Simulation summary

Compound; Space group; Functional; Result
FrPN2; C2/c, no. 15; DFT-r2SCAN; "mean atoms-in-molecules (AIM) charge on Fr 0.87 e; mean atoms-in-molecules (AIM) charge on P 3.48 e; mean atoms-in-molecules (AIM) charge on N -2.17 e"
AlRhO2; P63/mmc; DFT-r2SCAN; cell volume per atom 10.1 Å³/atom
Ti4CO; I41md; DFT-r2SCAN; "Ti 3d partial density of states at the Fermi level per eV per Ti atom 0.48; C 2p partial density of states at the Fermi level per eV per C atom 0.047; O 2p partial density of states at the Fermi level per eV per O atom 0.024"
C8H12Cl2N6O4; C2/c, no. 15; r2SCAN + SOC; "spin-orbit-induced spin splitting in the valence band 0.00 meV; coefficient α of the SOC-induced valence-band spin splitting 0.00 eV Å; spin splitting ΔCB 0.00 meV; coefficient α of the linear-in-k spin splitting in the conduction band 0.00 eV Å"